GdCoPb5 [P4/mmm] was studied in HSE, where its magnetic moment equals 1.3 μB per atom.
Within r²SCAN+SOC, NpRh2Ge2 [I4/mmm] (under biaxial strain of +1.5% in the (110) plane) is found to have a magnetic moment of 0.8 μB per atom.